First-principles data

With vdW-DF-cx, we obtain for CaIn₆Y (P4/mmm) a DOS within ~0.4 eV of EF of 0.475 states/eV per atom.